Simulation summary

At the HSE level, Au1 Pd2 Zr1 (I4/mmm) shows a minimum optical phonon frequency ω_min at the Γ point (imaginary modes negative) of 120.8 cm^-1.
According to WC, Y1 Zn3 (Pm-3m) has a minimum optical phonon frequency ω_min at the Γ point (imaginary modes negative) of -74.39 cm^-1.
According to rVV10, Mo2 S3 Se3 Ti1 (P3m1) has a minimum optical phonon frequency ω_min at the Γ point (imaginary modes negative) of 26.38 cm^-1.
According to GGA-PBEsol, Rb1 S2 Tl3 (P-4m2) (at 0.5 GPa) has a minimum optical phonon frequency ω_min at the Γ point (imaginary modes negative) of -77.58 cm^-1.
At the GGA-PBEsol level, magnesium metagermanate ilmenite (+0.5% uniaxial strain along [0001]) shows a minimum optical phonon frequency ω_min at the Γ point (imaginary modes negative) of 196.2 cm^-1, a lattice thermal conductivity at 300 K, averaged over x, y and z of 14.90 W/(m·K), a lattice thermal conductivity κ⊥ (normal to c) at 300 K of 16.02 W/(m·K), a κL along the c axis at 300 K of 12.65 W/(m·K) and a direction-averaged lattice contribution to the thermal conductivity at 300 K with every element isotopically pure of 15.26 W/(m·K).
According to PET-OMat-S (machine-learned potential), InGa2AlAs4 (Amm2) has a minimum optical phonon frequency ω_min at the Γ point (imaginary modes negative) of 38.73 cm^-1.
At the r²SCAN level, Bi1 Cu1 S2 (R-3m) shows a minimum optical phonon frequency ω_min at the Γ point (imaginary modes negative) of 47.44 cm^-1, a one-third of the trace of the high-frequency dielectric tensor of 8.517 and a n∞ (orientational average) of 2.918.
At the DFT-LDA level, RhPt2Zn (Cmmm) (-1.5% biaxial strain in the (001) plane) shows a minimum optical phonon frequency ω_min at the Γ point (imaginary modes negative) of 68.73 cm^-1.
According to GGA-PBEsol, Be3 Cd1 Se1 Te3 (R3m) (at 2 GPa) has a minimum optical phonon frequency ω_min at the Γ point (imaginary modes negative) of 35.71 cm^-1, a one-third of the trace of the high-frequency dielectric tensor of 7.585, a n∞ (orientational average) of 2.754 and a Δn (ne − no) of 0.078.
According to GGA-PBEsol, CdCN2 (I-42d) (-0.75% biaxial strain in the (100) plane) has a minimum optical phonon frequency ω_min at the Γ point (imaginary modes negative) of 28.53 cm^-1.
According to r²SCAN, ordered Al0.5Ga1.5Se3 (P1) (on the lattice of AlGa3S6) has a minimum optical phonon frequency ω_min at the Γ point (imaginary modes negative) of 54.07 cm^-1.
According to HSE, Fe1 Mn2 Si1 (P4/mmm) (on the lattice of Mn2FeZn) (remark: doubtful: it relaxed to a cell whose proportions differ from the given one's by over 8%) has a minimum optical phonon frequency ω_min at the Γ point (imaginary modes negative) of 143.3 cm^-1.
At the GGA-PBEsol level, Nb1 Pt1 (Pmma) (+5.4% shear strain between [010] and [001]) shows a minimum optical phonon frequency ω_min at the Γ point (imaginary modes negative) of 88.15 cm^-1.
According to GGA-PBEsol, TiIr (Cmcm) has a minimum optical phonon frequency ω_min at the Γ point (imaginary modes negative) of 83.70 cm^-1.
At the PBEsol+D3 level, C1 N1 (Pnnm) (-4.5% biaxial strain in the (010) plane) shows a minimum optical phonon frequency ω_min at the Γ point (imaginary modes negative) of 371.4 cm^-1.
According to rVV10, Mo2 S7 Se1 Ta2 (P3m1) has a minimum optical phonon frequency ω_min at the Γ point (imaginary modes negative) of 19.49 cm^-1.